Task: estimate the HSE06 result for Li10PbHg5Sn4Te20 (I-4).
Answer: calculated Eg 1.03 eV

Q: What does r2SCAN give for the copper cobalt palladium telluride CuCo2PdTe6 (P-31m)?
A: The net magnetic moment μ is 0.00 μB/atom.

Q: What does r2SCAN give for the platinum silver gold boride Pt13Ag2Au3B2 (P31m)?
A: The mean atomic volume is 15.1 Å³/atom.

Task: estimate the r2SCAN+D4 result for Pr7O8Te2 (I4mm).
Answer: enthalpy of formation -3.17 eV/atom